## amorphous InGaZnO4 of low density (4.75 g/cm³), H atom (neighbours Ga at 1.64 Å (which has 3 O), In at 1.97 Å (4 O); nearest O at 2.59 and 2.71 Å) at an O vacancy holding two H (charge +2; as one H on metal and a hydroxyl; the missing O was bonded to 2 In and 1 Ga; nearest metals Ga at 1.7 Å, In at 2.0 Å, In at 2.4 Å, Ga at 3.3 Å and Zn at 3.8 Å)
LAK on r²SCAN geometries results
remark: such values missed their lab check, which had only other elements; a learned potential made the glass
quadrupole coupling C_Q of ²H: 0.086 MHz
field-gradient asymmetry η: 0.02

## acetylacetone (enol) adsorbed on Mo(110), with half a layer of O in threefold hollows (2×1), coverage 0.89 per nm², reacted: split into C5H7O2 (on Mo) and H (on Mo), 1 O-H bond opened
vdW-DF2 results
remark: not checked against measurements; other products may be lower
reactive adsorption energy from the gas (negative if exothermic): -1.93 eV

## methylated amorphous SiO2 (a model of SiOCH), with 2.8 Si-CH3 and 1.4 OH per nm², carrying the product of O-H* + Ru(C6H6)(chd) → O-Ru(C6H6)(chd·H)*, reaction Ru(C6H6)(chd·H)* + H2 → Ru(chd·H)(H2)* + C6H6 (with further changes of bonds), 1.45 nm² cell, gas at 10 Pa
transition-state theory on optB88-vdW//r²SCAN+rVV10 results
remark: not checked against measurements; a lower path may exist; one patch of a glass that a learned potential made; other bonds change too; the slab may have a lower form
log10 of the net rate per site in s⁻¹, ignoring competing reactions (150 °C): -8.8
log10 of the net rate per site in s⁻¹, ignoring competing reactions (250 °C): -6.2
log10 of the net rate per site in s⁻¹, ignoring competing reactions (350 °C): -4.5
log10 of the net rate per site in s⁻¹, ignoring competing reactions (450 °C): -3.3

## Ru (0001), bare, reaction Hf(NEtMe)4 → Hf(NEtMe)3* + NEtMe* (Hf(NEtMe)4 = tetrakis(ethylmethylamido)hafnium) at a full inhibitor layer of butanal (bound by butanal → C4H7O* + ½ H2; 3.8 per nm²), less one molecule per cell,, A = 1.57 nm² per cell
r²SCAN+rVV10 results
reacting Hf-N distance at the transition state: 3.30 Å
reacting N-Ru distance at the transition state: 2.09 Å

## W (110), bare, Mo(CO)6 adsorbed on a full inhibitor layer of 1-hexyne (bound by BuCCH → C6H9* + ½ H2; 5.4 per nm²), A = 1.48 nm² per cell
rev-vdW-DF2//r²SCAN+rVV10 results
remark: not checked against measurements
molecular adsorption energy (negative if bound): -0.33 eV

## amorphous HfO₂ surface bearing 6.7 OH groups per nm², full inhibitor layer of aniline (bound by aniline + OH* → C6H6N* + H2O), 1.19 nm² supercell, coverage of 4.2 molecules/nm²
r²SCAN+rVV10 results
remark: one patch of a glass that a learned potential made; the full layer is unfavourable at 200 °C and 100 Pa
mean length of the N-Hf bonds to the surface: 2.26 Å
mean Bader charge of a molecule's largest adsorbed fragment: -0.65 e
change in the cell's dipole moment from the uninhibited surface (positive if its positive end points outward): -0.26 e Å

## reaction Al(CH3CH(CH2)CH3)3* → Al(CH3CH(CH2)CH3)2* + CH3CH(CH2)CH3* on Al-terminated θ-CuAl2(001) precovered with 2.7 CH3CH(CH2)CH3 per nm², in-plane cell area 1.83 nm²
rev-vdW-DF2 results
remark: this method missed its lab check on clean surfaces' barriers; the layer rearranges into a higher form than its reference, and a lower one may exist; the search may have missed a lower arrangement of the layer; no saddle, as the path falls straight to the products
energy of the proposed path's top relative to the gas-phase reactant: -0.99 eV

## wurtzite GaN with 16.7% Gd on the cation sublattice, (0001) film, εxx = εyy = +3%, single SQS cell (Ga₄₀Gd₈N₄₈)
r²SCAN+rVV10 results
remark: not checked against measurements
electromechanical coupling kt²: 8.7 %

## SrPb₃ [Pm3̄m], crystal structure from r2SCAN
HSE06 + Boltzmann transport with a constant relaxation time results
remark: the same calculation in r2SCAN missed its lab check on Hall coefficients for a constant mean free path; the lattice has imaginary phonons at 295 K in one or more functionals
ordinary weak-field Hall coefficient at 295 K (negative if electron-like): -9.68 ×10⁻¹⁰ m³/C

## wurtzite ZnO with Mg on 25% of the cation sites, stress-free, one quasi-random Zn36Mg12O48 cell, uniform polarization reversal through the layered hexagonal structure
r2SCAN results
spontaneous polarization (half the charge switched along c): 82.9 μC/cm²

## reaction NiCp2(g) + Si2H6(g) → NiSi2(s) + 2 CpH(g) + 2 H2(g)
RPBE//rev-vdW-DF2 results
remark: this method missed its lab check, putting depositions too far uphill
electronic reaction energy: -2.03 eV
reaction free energy with each gas at 1 bar (200 °C): -3.00 eV
reaction free energy with each gas at 1 bar (300 °C): -3.21 eV
reaction free energy with each gas at 1 bar (400 °C): -3.42 eV

## interstitial C atom at the boundary between fcc Cu grains meeting on (1 4̄ 1)/(1̄1 4̄ 5), asymmetric Σ27, 35.4°, position 59 in the MLIP stability order of 65 sites (most stable = 1), coverage of 1.23 solute atoms per nm²
PBEsol results
remark: not checked against measurements
segregation energy from its most stable site in bulk Cu (negative if bound): -0.14 eV

## Si₂N₂O [Cmc2₁], O-on-N antisite defect (ON), charge -2, spin 1/2, about C1 symmetry, nucleus: Si with 1 O at 1.64 Å and 3 N at 1.71 to 1.73 Å, 3.17 Å from the atom with the most spin
DD-PBE0 on HSE06 geometries results
remark: this charge is never the stable one
net spin on the atom (in its Voronoi cell): 0.014 electrons

## HCl adsorbed on fluorinated monoclinic ZrO₂(001) with 7.5 bridging F per nm², coverage 0.93 per nm², reacted: split into Cl (on Zr) and H (on O), 1 Cl-H bond opened
r²SCAN+rVV10 results
nonlocal dispersion term of the adsorption energy: -0.18 eV

## CoSi₂ [Fm3̄m], isolated 0.71 nm thick (100) slab, 5-atomic-layer slab, Si termination on both surfaces, ordered Cl overlayer adsorbed on the upper one at a coverage of 7.1 atoms/nm², 300 K, current ∥ [011]
PBEsol on rescaled r²SCAN geometries results
remark: not checked against measurements
ballistic conductance per width (Fermi level shifted by -0.2 eV): 7.54 G₀/nm
ballistic conductance per width (Fermi level shifted by -0.1 eV): 6.92 G₀/nm
ballistic conductance per width (Fermi level shifted by +0.1 eV): 7.30 G₀/nm
ballistic conductance per width (Fermi level shifted by +0.2 eV): 7.82 G₀/nm

## p(2×2)-reconstructed clean Si(100) with buckled dimers, one impact of a neutral 15 eV Ar atom, 0° off normal, aimed 0.1 Å from the uppermost Si, initial line of flight 0.10 Å from top Si and 1.82 Å from Si at depth 1.4 Å, T_sub = 0 K, depth w.r.t. the uppermost host atom (+ below, − above)
r²SCAN molecular dynamics results
remark: one trajectory, not a mean
kinetic energy of the slab (at 74.3 fs): 7.51 eV
kinetic energy of the slab (at 114.9 fs): 3.73 eV
kinetic energy of the slab (at 198.9 fs): 4.05 eV
kinetic energy of the slab (at 267.9 fs): 3.69 eV
kinetic energy of the slab (at 366.9 fs): 3.22 eV
kinetic energy of the slab (at 432.9 fs): 5.03 eV

## Nb [Im3̄m], one carbon atom captured by a single vacancy, C 6-fold coordinated to Nb, vacancy creation included, relative to C in diamond
r²SCAN+rVV10 on rescaled r²SCAN geometries results
remark: not checked against measurements
solution energy (without zero-point energy): 1.48 eV

## gas-phase dissociation NHMe⁻ → CH3⁻ + NH, parent molecule: methylaminyl radical
ωB97M-V//ωB97X-D3(BJ) results
remark: not checked against measurements
dissociation energy at 0 K: 3.69 eV

## α-Si₃N₄ [P31c], interstitial O (Oᵢ), each chemical potential set to the energy per atom of the pure element
r²SCAN with HSE06 band edges results
remark: a lower state may be missing; not checked against measurements
formation energy with Fermi level in mid gap: 0.77 eV
most stable charge with Fermi level in mid gap: -2 e

## gaseous As(OH), name: hydroxoarsenic
ωB97M-V without VV10//ωB97X-D3(BJ) results
dipole moment: 1.37 D

## gas-phase dissociation ZnMe(NCO) → Zn(NCO) + CH3
B2GP-PLYP-D3(BJ)//ωB97X-D3(BJ) results
remark: not checked against measurements
bond dissociation energy at 0 K: 3.25 eV

## wurtzite GaN with titanium substituted on 18.8% of cation sites and a compensating cation-vacancy concentration of 6.25% of cation sites, zero stress, one Ga₃₆Ti₉N₄₈ special quasirandom structure (SQS)
r2SCAN results
remark: not checked against measurements
longitudinal sound speed along c at open circuit: 7.51 km/s

## LiRhAl₂ [Fm3̄m]
PBEsol + Boltzmann transport results
remark: the same calculation in r2SCAN missed its lab check
electron mean free path at 295 K, as ρλ over the phonon-limited resistivity: 10.0 nm
current-weighted electron mean free path at 295 K: 10.9 nm

## clean C54-TiSi₂(001) slab, surface Ti atom (bonded to 7 Si, and to F of the adsorbate; 0.2 Å above the adsorbate-free surface's top heavy atom; one of 2 alike) beside reacted XeF2 (split into Xe (on Ti) and 2 × F (on Ti)), surface coverage 0.64 nm⁻²
RPBE ΔSCF on r²SCAN+rVV10 geometries results
remark: its lab check passed, but had no case like this; the thin slab distorts; the surface is metastable, as it has a lower form; its calibration, in a metal, may not carry over; other products may be lower
core-level Ti 2p3/2 binding energy (from the Fermi level, calibrated to one measured line): 454.45 eV

## amorphous InGaO_x (In/Ga = 1/1), O atom (bonded to 3 In and 1 Ga; 3.20 Å from the defect) at interstitial H (charge -1; as a hydroxyl; nearest metals Ga at 2.3 Å, In at 2.5 Å, In at 2.7 Å, In at 2.7 Å and In at 2.9 Å)
r2SCAN results
remark: such values missed their lab check; a learned potential made the glass; metals trap two of the electrons, and in HSE06 such forms are almost never as stable as charge +1
quadrupole coupling C_Q of ¹⁷O: 3.86 MHz
field-gradient asymmetry η: 0.38

## an O vacancy near the interface of amorphous Al2O3 on amorphous InGa3Zn2O8, 2.6 Å into the amorphous InGa3Zn2O8 from interface 1, at a site bonded to 1 Ga + 2 Zn, Fermi level at the VBM of amorphous InGa3Zn2O8, against O2 molecules
HSE06 results
remark: one site in one model; not checked against measurements
formation energy (charge +1): 1.24 eV
formation energy (charge 0): 3.31 eV

## amorphous In-Ga-Zn-O (In:Ga:Zn = 1:3:2), Ga atom (with a share of the trapped electrons; neighbours O at 1.83, 1.90 and 1.99 Å; nearest metal In at 2.57 Å; 2.92 Å from the defect) at interstitial H (charge -1; as a hydroxyl; nearest metals Zn at 2.4 Å, Zn at 2.5 Å, Zn at 2.8 Å, In at 2.9 Å and Ga at 2.9 Å)
HSE06 on r²SCAN geometries results
remark: such values missed their lab check; a learned potential made the glass; metals trap two of the electrons, and in HSE06 such forms are almost never as stable as charge +1; the sign means little, as η is near 1
quadrupole coupling C_Q of ⁷¹Ga: -23.9 MHz
field-gradient asymmetry η: 0.99

## SiH₃I/t-WSi₂(112) (Si-terminated)
detailed balance with unit sticking on rev-vdW-DF2 results
remark: this method missed its lab check on binding energies
log10 of the desorption rate constant in s⁻¹ (200 °C): 10.9
log10 of the desorption rate constant in s⁻¹ (300 °C): 11.6
log10 of the desorption rate constant in s⁻¹ (400 °C): 12.1

## rutile TiO2 with 1 Al for Ti and 1 interstitial H in 8 formula units, lowest arrangement found, (101) film clamped to the lattice of SnO2, space group P1, the ideal rutile cell's axes, single domain at 0 K and fixed strain
LDA results
remark: the same calculation in r2SCAN+rVV10 missed its lab check; for one orientation of the dopants; the cell is polar, so this may be a frozen ferroelectric's response; undoped rutile TiO2 comes out much too soft
mean static permittivity: 80.6
static permittivity normal to the film: 71.3
static permittivity along a: 59.8
static permittivity along b: 62.2
static permittivity along c: 120

## cubic Sc₂O₃ [Ia3̄], interstitial Cr (Crᵢ)
DD-RSH-CAM results
remark: a lower state may be missing; this method missed its lab check on levels
emission width at 300 K (hole capture at charge +2): 0.89 eV

## 4H-SiC(0001), with one H on each top Si atom, after replacing 12.2 H per nm² by F, 0.98 nm² cell
HSE06//r²SCAN+rVV10 results
remark: a rebuilt layer, which a real surface needn't reach; on the hexagonally stacked one of this polytype's two terraces; r2SCAN+rVV10 missed its lab check on level shifts
shift of the vacuum level from the unmodified surface (against the potential deep in the slab): 2.44 eV

## Ni(CH3CH(CH3)NCHCHNC(CH3)CH3) adsorbed on Al/Ni-terminated NiAl(110)
RPBE//rev-vdW-DF2 results
remark: the same calculation in rev-vdW-DF2 missed its lab check
formation energy (against Ni(s), CH4(g), NH3(g) and H2(g)): 10.23 eV